DFT results

| Crystal | Case | Theory | Remark | Mean static permittivity (at fixed strain) | Lowest principal static permittivity (at fixed strain) | Middle principal static permittivity (at fixed strain) | Highest principal static permittivity (at fixed strain) |
|---|---|---|---|---|---|---|---|
| P21/c monoclinic phase of HfO₂ with Cr dopants at 12.5% of cation sites and charge-neutralizing O vacancies at 3.12% of sites | 0 GPa, Hf₂₈Cr₄O₆₂ quasirandom supercell, single configuration | DFT (LDA) | the gap is narrow, which makes responses unsure | 17.0 | 14.6 | 17.8 | 18.7 |